[HSE06] K4La3YS8 in R-3m: calculated band gap including spin-orbit coupling = 3.32 eV
[r2SCAN] Li4AgU3S8 in R-3m: calculated band gap including spin-orbit coupling = 0.00 eV
[r2SCAN] intermetallic Co3InSn5 in C2/m: calculated band gap including spin-orbit coupling = 0.00 eV
[r2SCAN] intermetallic Zr6FePt2 in Amm2: calculated band gap including spin-orbit coupling = 0.00 eV
[r2SCAN] intermetallic MgMnPt2 in P4/mmm: calculated band gap including spin-orbit coupling = 0.00 eV
[HSE06] YMg2CBi in P4/mmm: calculated band gap including spin-orbit coupling = 0.00 eV
[HSE06] Ba4I2SeTe in P2/m: calculated band gap including spin-orbit coupling = 0.00 eV
[r2SCAN] K4NpPu3O12 in C2/m: calculated band gap including spin-orbit coupling = 0.57 eV